Computed values

According to rev-vdW-DF2//r2SCAN+rVV10, the reaction [C4H9S]* + HfCl4 → Cl* + [C4H9S]HfCl3* at a full inhibitor layer of butanethiol (bound by BuSH → C4H9S* + H*; 4.4 per nm²) on bare NiSi(010) slab cut from the Pnma cell with b as its shortest edge (1.13 nm² supercell) (remark: not checked against measurements; other bonds change too; the slab has a lower form) has a ΔE_r for forming the adsorbed products from the non-interacting reactants of -0.63 eV and a reaction energy from the separated reactants to the separated products of 1.30 eV. At the rev-vdW-DF2 level, the reaction Ir(acac)2* + O* → Ir(acac)* + CH3C(O)2CHC(CH3)O* on Ir(111) (acac: acetylacetonate) (remark: this method puts whole depositions too far uphill) shows a reaction energy E_rxn, non-interacting separate adsorbates of -0.01 eV. At the HSE06-D3(BJ)//r2SCAN+rVV10 level, the reaction SiH2Cl* + H* → SiH2* + HCl(g) (elimination from an adsorbed fragment; the group's Cl leaves with the other site's H) at two bonded surface atoms (Ge-SiH2Cl and Ge-H) on otherwise hydrogen-terminated Si(110) surface (1.25 nm² surface cell) (remark: not checked against measurements) shows a best-site reaction energy, products separated of 2.44 eV. At the RPBE//rev-vdW-DF2 level, the reaction Hf(N(CH3)2)2(NH2)* + H* → Hf(N(CH3)2)(NH2)* + HN(CH3)2* on Hf/N-terminated HfN(100) (remark: this method puts whole depositions too far uphill; the program warned about an electronic state) shows a reaction energy E_rxn, non-interacting separate adsorbates of 0.48 eV. At the r2SCAN+rVV10//rev-vdW-DF2 level, the reaction TaI* + H* → Ta* + HI* on Si-terminated TaSi₂(101̄2) (remark: this method puts whole depositions too far uphill) shows a reaction energy E_rxn, non-interacting separate adsorbates of 2.94 eV. At the rev-vdW-DF2 level, Al(C₂H₅)₂Cl* → Al(C₂H₅)₂* + Cl* on the Al-terminated RuAl(100) surface (remark: this method puts whole depositions too far uphill) shows a reaction energy E_rxn, non-interacting separate adsorbates of 0.55 eV. At the r2SCAN+rVV10//rev-vdW-DF2 level, ring-opening of surface-bound cyclo[CCHCHCHCH] into CHCHCHCHC* on the aluminum/rhodium-terminated (110) facet of RhAl (remark: not checked against measurements) shows a reaction energy E_rxn, non-interacting separate adsorbates of 0.47 eV. At the r2SCAN+rVV10//rev-vdW-DF2 level, the reaction SiCl(CH3)2* → SiClCH3* + CH3* on Cu(111) (remark: not checked against measurements) shows a reaction energy E_rxn, non-interacting separate adsorbates of 0.76 eV. At the r2SCAN+rVV10 level, the reaction Zr-O + HF → Zr-F + H-O of one molecule with one Zr-O bond in a-Zr₂Al₂O₇ (for cleavage of one typical Zr–O bond of length 2.28 Å, Zr center bound to 8 O, departing O bound to 2 Al and 2 Zr, angles at O of 99°, 102° and 135° to the bond) (remark: this method missed its lab check on reaction energies; a learned potential made the glass; other bonds change too; the search is unsure in glasses with a metal; the molecule falls apart with no barrier; the attacked bond doesn't fully break) shows a reaction energy relative to the gas-phase molecule and the pristine glass (negative = exothermic) of 0.39 eV. According to rev-vdW-DF2, the surface reaction HF* + O* → OH* + F* on the Mo(321) surface (remark: not checked against measurements) has a reaction energy E_rxn, non-interacting separate adsorbates of -1.35 eV. According to r2SCAN+rVV10//rev-vdW-DF2, the reaction Ti(CH3CH(CH3)OH)N* → TiN* + CH3CH(CH3)OH* on N/Ti-terminated TiN(100) (remark: this method puts whole depositions too far uphill) has a reaction energy E_rxn, non-interacting separate adsorbates of 0.47 eV. According to r2SCAN+rVV10//rev-vdW-DF2, the splitting of adsorbed COOH into adsorbed CO₂ and one hydrogen adatom on the nitrogen-terminated (101̄1) plane of epsilon-phase TaN (remark: not checked against measurements) has a reaction energy E_rxn, non-interacting separate adsorbates of -1.20 eV. According to optB88-vdW//rev-vdW-DF2, AlBrCl₂* → AlBrCl* + Cl* on the Al-terminated Al₃Ti(110) surface (remark: this method puts whole depositions too far uphill) has a reaction energy E_rxn, non-interacting separate adsorbates of 0.19 eV. At the r2SCAN+rVV10 level, the reaction AsH3(g) → AsH2* + H* (dissociative adsorption) at the two atoms of one dimer (bare Si and bare Si) on clean Si(001)-2×1, with one P atom in the nearest like top site that isn't bonded to the site (2.36 nm² cell) (remark: not checked against measurements) shows a reaction energy from separated reactants to product of -2.57 eV. According to r2SCAN+rVV10//rev-vdW-DF2, H₂* → 2 H* on PF₃-precovered Rh(111) (3.0 PF₃/nm²) (surface cell area 1.01 nm²) (remark: not checked against measurements; it may split as it lands; the slab's lower magnetic state isn't used) has a reaction energy E_rxn, non-interacting separate adsorbates of -0.61 eV. At the r2SCAN+rVV10 level, the reaction MoO2Cl2 → MoO2Cl* + Cl* at a full inhibitor layer of acetic acid (bound by AcOH → C2H3O2* + ½ H2; 7.4 per nm²), less one molecule per cell, on clean W(110) (1.48 nm² supercell) (remark: not checked against measurements; a product has no bond to the surface, and might desorb; the inhibitors move aside, over an unknown barrier) shows a ΔE_r for forming the adsorbed products from the non-interacting reactants of 0.17 eV.